First-principles data

At the PBEsol on HSE06 geometries level, C_O–H_i in monoclinic ZrO2 (#14) (charge 0, spin 1/2, on the O site with 3 Zr at a mean 2.09 Å, about C1 symmetry, nucleus: Zr with 6 O at 2.10 to 2.24 Å, 1 C at 2.21 Å and 1 H at 2.25 Å, 2.21 Å from the atom with the most spin) (remark: this charge is never the stable one; the sign means little, as η is near 1) shows a ⁹¹Zr quadrupole coupling constant CQ of 20.3 MHz.